{"compound": "Rb2InScS4", "space_group": "P2/m", "method": "PBEsol", "lowest optical phonon at the zone centre (negative if imaginary) [cm⁻¹]": 60.23, "mean electronic relative permittivity": 5.929, "long-wavelength refractive index (mean over directions)": 2.435}
{"compound": "TaZrCrMo3", "space_group": "R3m", "method": "HSE06", "lowest optical phonon at the zone centre (negative if imaginary) [cm⁻¹]": 135.7}
{"compound": "BaRhAl₂", "space_group": "R3̄m", "method": "PBEsol", "lowest optical phonon at the zone centre (negative if imaginary) [cm⁻¹]": 70.07, "resistivity from phonons at 300 K (in the basal plane) [μΩ cm]": 23.37, "resistivity from phonons at 300 K (along c) [μΩ cm]": 130.9, "electron-phonon coupling constant λ": 0.726, "electrons' mean free path at 300 K [nm]": 3.904}
{"compound": "Sc9Hf2Zr", "space_group": "Immm", "system": "-1.5% uniaxial strain along [010]", "method": "SevenNet-0 (machine-learned potential)", "lowest optical phonon at the zone centre (negative if imaginary) [cm⁻¹]": 47.65}
{"compound": "ZnTl2Se4", "space_group": "I-42m", "method": "PET-MAD-S 1.6 (machine-learned potential)", "lowest optical phonon at the zone centre (negative if imaginary) [cm⁻¹]": 46.23, "mean lattice thermal conductivity at 300 K [W/(m K)]": 3.125, "lattice thermal conductivity across the c axis at 300 K [W/(m K)]": 3.110, "lattice thermal conductivity along the c axis at 300 K [W/(m K)]": 3.156, "mean lattice thermal conductivity at 300 K with a single isotope of each element [W/(m K)]": 3.153}
{"compound": "Pb₄SSeTe₂", "space_group": "Pm", "method": "r2SCAN+rVV10", "lowest optical phonon at the zone centre (negative if imaginary) [cm⁻¹]": 20.93}
{"compound": "AlNbO₄", "space_group": "Pnc2", "system": "uniaxially strained by +2.4% along [100]", "method": "SevenNet-0 (machine-learned potential)", "lowest optical phonon at the zone centre (negative if imaginary) [cm⁻¹]": 116.9}
{"compound": "Ba2ZnAl7", "space_group": "P-4m2", "method": "HSE06", "lowest optical phonon at the zone centre (negative if imaginary) [cm⁻¹]": 46.26}
{"compound": "Li₃NbSe₂Te₂", "space_group": "Cmm2", "method": "SevenNet-0 (machine-learned potential)", "lowest optical phonon at the zone centre (negative if imaginary) [cm⁻¹]": 44.76}
{"compound": "ZnAl₂Se₄", "space_group": "I4̄2m", "system": "-1% equibiaxial strain in (110)", "method": "HISS", "lowest optical phonon at the zone centre (negative if imaginary) [cm⁻¹]": 94.64}
{"compound": "YScInGa", "space_group": "F4̄3m", "method": "SOGGA", "lowest optical phonon at the zone centre (negative if imaginary) [cm⁻¹]": 141.3}
{"compound": "MgBi₄O₈", "space_group": "P1̄", "method": "PBEsol", "lowest optical phonon at the zone centre (negative if imaginary) [cm⁻¹]": 54.32}
{"compound": "SC16 GaAs", "space_group": "Pa3̄", "system": "+0.75% equibiaxial strain in (111)", "method": "r2SCAN", "lowest optical phonon at the zone centre (negative if imaginary) [cm⁻¹]": 71.02}
{"compound": "Ba₂RuInO₆", "space_group": "Fm3̄m", "system": "+0.5% equibiaxial strain in (111)", "method": "HSE06", "remark": "not the ground state", "lowest optical phonon at the zone centre (negative if imaginary) [cm⁻¹]": 66.11}
{"compound": "Pb₂ZrTiO₆", "space_group": "Cm", "method": "r2SCAN", "lowest optical phonon at the zone centre (negative if imaginary) [cm⁻¹]": 32.64}
{"compound": "BaAgO2", "space_group": "P4/mmm", "method": "HSE06", "lowest optical phonon at the zone centre (negative if imaginary) [cm⁻¹]": 95.56}
{"compound": "RbHBrI", "space_group": "Pm", "method": "PBEsol", "lowest optical phonon at the zone centre (negative if imaginary) [cm⁻¹]": 31.58, "mean electronic relative permittivity": 2.757, "long-wavelength refractive index (mean over directions)": 1.661}
{"compound": "cubic TiS₂", "system": "+2.25% shear, axes [110] and [001]", "method": "r2SCAN", "lowest optical phonon at the zone centre (negative if imaginary) [cm⁻¹]": -59.75}
{"compound": "C2F4", "space_group": "P21/c", "system": "at 1 GPa", "method": "HSE06+D3", "lowest optical phonon at the zone centre (negative if imaginary) [cm⁻¹]": 61.34}
{"compound": "In₄PAsSb₂", "space_group": "Pmm2", "system": "-0.5% equibiaxial strain in (001)", "method": "optPBE-vdW", "lowest optical phonon at the zone centre (negative if imaginary) [cm⁻¹]": 32.18}
{"compound": "CsRbV₂N₄", "space_group": "F4̄3m", "system": "uniaxially strained by -1% along [110]", "method": "HSE06", "lowest optical phonon at the zone centre (negative if imaginary) [cm⁻¹]": 73.88}
{"compound": "CuGeSiP₃", "space_group": "Cm", "method": "PET-OMAD-S (machine-learned potential)", "lowest optical phonon at the zone centre (negative if imaginary) [cm⁻¹]": 88.61, "mean lattice thermal conductivity at 300 K [W/(m K)]": 22.03, "mean lattice thermal conductivity at 300 K with a single isotope of each element [W/(m K)]": 22.64}
{"compound": "Cs2HfF6", "space_group": "P-3m1", "method": "r2SCAN", "lowest optical phonon at the zone centre (negative if imaginary) [cm⁻¹]": 58.46, "mean lattice thermal conductivity at 300 K [W/(m K)]": 0.850, "lattice thermal conductivity across the c axis at 300 K [W/(m K)]": 0.867, "lattice thermal conductivity along the c axis at 300 K [W/(m K)]": 0.815, "mean lattice thermal conductivity at 300 K with a single isotope of each element [W/(m K)]": 0.850}
{"compound": "PdAu2In", "space_group": "F-43m", "method": "PET-OMAD-S (machine-learned potential)", "lowest optical phonon at the zone centre (negative if imaginary) [cm⁻¹]": 95.78}
{"compound": "NaLiCdO₂", "space_group": "C2/m", "system": "+0.75% equibiaxial strain in (001)", "method": "HSE06", "lowest optical phonon at the zone centre (negative if imaginary) [cm⁻¹]": 52.47}
{"compound": "Cs₅AuI₄", "space_group": "I4/mmm", "method": "r2SCAN+D3(BJ)", "lowest optical phonon at the zone centre (negative if imaginary) [cm⁻¹]": 10.34, "mean electronic relative permittivity": 2.819, "long-wavelength refractive index (mean over directions)": 1.679, "birefringence (extraordinary less ordinary index)": -0.002}
{"compound": "tellurantimony (Sb₂Te₃)", "system": "+3.6% shear, axes [112̄0] and [0001]", "method": "LDA", "lowest optical phonon at the zone centre (negative if imaginary) [cm⁻¹]": 49.28}
{"compound": "In₂GaAuO₆", "space_group": "P1̄", "method": "HSE06", "lowest optical phonon at the zone centre (negative if imaginary) [cm⁻¹]": 87.91}
{"compound": "CdSnO₃", "space_group": "R3c", "method": "r2SCAN", "lowest optical phonon at the zone centre (negative if imaginary) [cm⁻¹]": 94.33, "mean lattice thermal conductivity at 300 K [W/(m K)]": 7.459, "lattice thermal conductivity across the c axis at 300 K [W/(m K)]": 7.588}
{"compound": "Fe₇Ga", "space_group": "I4/mmm", "system": "ε_biax = +3% in the (110) plane, all other strains zero", "method": "r2SCAN", "lowest optical phonon at the zone centre (negative if imaginary) [cm⁻¹]": 131.3}
{"compound": "K₃ClBr₂", "space_group": "P3̄m1", "system": "1 GPa", "method": "r2SCAN+D4", "lowest optical phonon at the zone centre (negative if imaginary) [cm⁻¹]": 66.88, "mean electronic relative permittivity": 2.455, "long-wavelength refractive index (mean over directions)": 1.567, "birefringence (extraordinary less ordinary index)": -0.002}
{"compound": "Hf₂RuN₃", "space_group": "I4/mmm", "method": "PBEsol", "lowest optical phonon at the zone centre (negative if imaginary) [cm⁻¹]": 43.76}